Simulation summary

* a-HfO2 with a surface OH coverage of 6.7 per nm², reaction O-H* + HfCl4 → O-HfCl3* + HCl at a full inhibitor layer of isopropanol (bound by iPrOH + OH* → C3H7O* + H2O; 5.0 per nm²), simulation cell cross-section 1.19 nm²: HSE06-D3(BJ)//r2SCAN+rVV10 (remark: not checked against measurements; includes a rearrangement of the surface; one patch of a glass that a learned potential made; other bonds change too) reaction energy (from the separated reactants to the adsorbed products) -1.04 eV, reaction energy (from the separated reactants to the separated products) -0.69 eV